DFT results

1. amorphous SiO₂ surface model (OH coverage = 4.1 nm⁻²), band of the O-H stretch of hydrogen-bonded OH bonded to Si (the higher in wavenumber of 2 such; one mode per cell) at the reacting site before the step O-H* + SiMe2(NMe2)2 → O-SiMe(NMe2)2* + CH4, 1.5 nm² surface cell: r2SCAN+rVV10 (remark: one small patch, and a learned potential made the glass) d_avg of the bonds involved in the stretching mode 0.972 Å, k∥ (Cartesian, interatomic, along the bond) 44.4 eV/Å², H-bond contact distance between H and O 1.90 Å
2. otherwise clean Si(001)-(2×1) surface, band of the Si-Cl stretch of Cl bonded to Si (mixed with the motion of the slab's own bonds; one mode per cell) at the reacting site before the step Cl* + H* → HCl(g) (at the two atoms of one dimer (Si-Cl and Si-H)), 2.4 nm² surface cell: DFT-PBEsol d_avg of the bonds involved in the stretching mode 2.084 Å